First-principles data

- rhombohedral Ba3SeO6 in R-3: HSE06 with independent particles, at long wavelengths zero-frequency IPA birefringence from the HSE06 band structure 0.011, n(0) (HSE06, IPA) 1.91
- tetragonal Tl2VF5 in P4/mmm: HSE06 with independent particles, at long wavelengths zero-frequency IPA birefringence from the HSE06 band structure 0.010, n(0) (HSE06, IPA) 1.68
- tetragonal Al2GeTe in I-42d: HSE06 with independent particles, at long wavelengths zero-frequency IPA birefringence from the HSE06 band structure 0.017, n(0) (HSE06, IPA) 3.05
- rhombohedral Mg3TeO6 in R-3: HSE06 with independent particles, at long wavelengths zero-frequency IPA birefringence from the HSE06 band structure 0.004, n(0) (HSE06, IPA) 1.73
- hexagonal ZnTe in P63mc: HSE06 with independent particles, at long wavelengths zero-frequency IPA birefringence from the HSE06 band structure 0.026, n(0) (HSE06, IPA) 2.63; vs measured: ZnTe (zincblende, F-43m): refractive index 2.8 (at 1030 nm)
- tetragonal Ca3SnSe4 in P4/mmm: HSE06 with independent particles, at long wavelengths zero-frequency IPA birefringence from the HSE06 band structure 0.749, n(0) (HSE06, IPA) 3.06
- monoclinic CuNbO3 in C2/m: HSE06 with independent particles, at long wavelengths zero-frequency IPA birefringence from the HSE06 band structure 0.134, n(0) (HSE06, IPA) 2.17
- rhombohedral LiCa3RuO6 in R-3c: HSE06 with independent particles, at long wavelengths zero-frequency IPA birefringence from the HSE06 band structure 0.027, n(0) (HSE06, IPA) 2.11
- tetragonal Hg3BeSe4 in I-42m: HSE06 with independent particles, at long wavelengths zero-frequency IPA birefringence from the HSE06 band structure 0.045, n(0) (HSE06, IPA) 2.79
- rhombohedral SmAg3Se3 in R-3: HSE06 with independent particles, at long wavelengths zero-frequency IPA birefringence from the HSE06 band structure 0.107, n(0) (HSE06, IPA) 2.73
- cubic Rb2KCrCl6 in Fm-3m: HSE06 with independent particles, at long wavelengths zero-frequency IPA birefringence from the HSE06 band structure 0.000, n(0) (HSE06, IPA) 1.65
- tetragonal SrNdCrO4 in I4mm: HSE06 with independent particles, at long wavelengths zero-frequency IPA birefringence from the HSE06 band structure 0.046, n(0) (HSE06, IPA) 2.03